First-principles data

Co₂NiRh₂CuAl₆ [#25] / DFT (PBEsol) / volume: 12.3 Å³ per atom